First-principles data

## Li2Sr3Al2ON4 (P2_1/c, no. 14)
r2SCAN meta-GGA results
heat of formation: -1.4 eV atom⁻¹

## Nb5Ge3B (I4/mcm), (001) surface
r2SCAN meta-GGA results
surface energy per unit area: 1.4 J/m²